Computed values

crystal	space group	method	nearest-neighbour Pd–Pd distance [Å]	closest Sc–Pd contact distance [Å]	closest Ca–Pd contact distance [Å]
Pd2ScCa2	#127	r²SCAN	2.75	2.81	3.00